Computed values

We ran HSE06 at r2SCAN's lattice on Be on Ga's site next to interstitial F in wurtzite GaN in P63mc (charge 0, C1 symmetry) and found that its F-N bond distance at the defect site is 1.478 angstrom and its Be-F bond distance at the defect site is 1.624 angstrom.